* SrSn3S4 in Pm: AMSET without the carriers' screening of phonons (r2SCAN's bands fitted to HSE06's, with spin-orbit coupling) μn at 600 K from AMSET 34 cm² V⁻¹ s⁻¹, (S²σ)_max (n-type, T = 600 K, AMSET) 14.1 μW/(cm K²), thermoelectric power from AMSET for 10¹⁹ electrons/cm³ at 600 K -350 μV K⁻¹, maximum n-type thermoelectric figure of merit at 600 K for an assumed κL 0.57, AMSET-calculated n-type mobility at 600 K along the axis with the second-highest mobility 38 cm² V⁻¹ s⁻¹, inverse electron lifetime due to polar phonons in the impurity-free crystal at 600 K 134.3 per ps
* β-GaO(OH): AMSET without the carriers' screening of phonons (r2SCAN's bands fitted to HSE06's, with spin-orbit coupling) μn at 600 K from AMSET 27 cm² V⁻¹ s⁻¹, (S²σ)_max (n-type, T = 600 K, AMSET) 1.7 μW/(cm K²), thermoelectric power from AMSET for 10¹⁹ electrons/cm³ at 600 K -207 μV K⁻¹, maximum n-type thermoelectric figure of merit at 600 K for an assumed κL 0.09, AMSET-calculated n-type mobility at 600 K along the axis with the second-highest mobility 28 cm² V⁻¹ s⁻¹, inverse electron lifetime due to polar phonons in the impurity-free crystal at 600 K 178.1 per ps